First-principles data

Calculations on a (001)-oriented surface of TaNb2C3 (Immm) (thickness t = 4.8 Å) with GGA-PBE yield a mean nearest-neighbor separation of 2.179 Å, a z_max − z_min of the slab's atomic positions of 3.158 Å and a closest atom–atom distance of 2.122 Å.